| crystal | symmetry | case | functional | result |
|---|---|---|---|---|
| Ba8Ni3Pt | R-3m | - | DFT-PBEsol | density of states within about 0.4 eV of the Fermi energy 0.629 states/eV per atom; arithmetic mean of the Voigt and Reuss shear moduli 6.90 GPa; Hill-averaged Young's modulus 17.76 GPa; C11 32.33 GPa; C12 11.71 GPa; C13 7.65 GPa |
| Au₆Sb₃Te₂Se | Cm, No. 8 | - | N12 | density of states within about 0.4 eV of the Fermi energy 0.423 states/eV per atom |
| VHfN₂ | P6̄, No. 174 | constrained to the NbVN₂ lattice | DFT (LDA) | density of states within about 0.4 eV of the Fermi energy 0.578 states/eV per atom |
| Zr2SSeTe2 | P3m1 | - | rVV10 | density of states within about 0.4 eV of the Fermi energy 0.341 states/eV per atom; arithmetic mean of the Voigt and Reuss shear moduli 19.36 GPa; Hill-averaged Young's modulus 48.43 GPa; C11 86.71 GPa; C12 20.80 GPa; C13 13.52 GPa |